First-principles data

crystal	space group	system	method	remark	net spin moment of the cell [μB]	largest spin moment on one atom [μB]
Ca5P3H	P63/mcm, hexagonal	neutral Ca self-interstitial, periodic cell with 36 atoms	SOGGA	doubtful: the moment doesn't fit the electron count, so bands are partly filled on this k-mesh	1.165	0.082
TaSe3	P21/m, monoclinic	Fe substitutional on Ta (site 2 of 2), 1/8 substitution	HISS	-	3.429	3.777
CsSnGaF6	P1, triclinic	neutral Ga self-interstitial, periodic cell with 27 atoms	r2SCAN	-	1	0.236
In4N2PAs	P-42m, tetragonal	Si substitutional on P, 1/4 substitution	LDA	doubtful	0.180	0.042
SiGe	P63mc	neutral Si vacancy (site 1 of 3), 36-atom cell	TM	doubtful: the moment doesn't fit the electron count, so bands are partly filled on this k-mesh	0.629	0.143
CdSnSiO5	C2/c, monoclinic	Ga substitutional on Si, 1/4 substitution	BLYP	-	1	0.218
epsilon-CoSi	-	Be substitutional on Si, 6.25% Be doping	SOGGA	doubtful: the moment doesn't fit the electron count, so bands are partly filled on this k-mesh	1.402	0.144
ThTlTe2Cl	P-1, triclinic	Se substitutional on Cl, 1/6 substitution	r2SCAN	doubtful: the moment doesn't fit the electron count, so bands are partly filled on this k-mesh	0.679	0.220